First-principles data

We ran one-shot HSE06 on r2SCAN+rVV10 orbitals and geometries on the 6-cation-layer unsupported (101) slab of anatase TiO2 (space group I41/amd) (2×1 cell, bare, 1 Mg and 1 V_O per 39 Å² cell with Mg substituted for Ti, dopants in the middle layers) (remark: not checked against measurements; one-shot gaps come out too wide in this compound; the k-mesh can miss a band edge) and found that its electron affinity (face with the higher vacuum level) is 4.17 eV, its electron affinity (face with the lower vacuum level) is 4.10 eV and its theoretical band gap (counting any surface states) is 4.31 eV. We ran one-shot HSE06 on r2SCAN+rVV10 orbitals and geometries on a slab model of the orthorhombic Pca21 Hf0.5Zr0.5O2 (001) surface (free-standing, 3 cation layers) (polar axis: c, ordering: alternate Hf/Zr planes, supercell: 1×2, O²⁻ transferred from negative to positive face: 1 per 53 Å²) (remark: not checked against measurements; it may have no barrier to the lower form; only metastable; the k-mesh can miss a band edge) and found that its electron affinity (from the bulk band edge, polarization's positive face) is 3.43 eV and its electron affinity (from the bulk band edge, polarization's negative face) is 2.67 eV.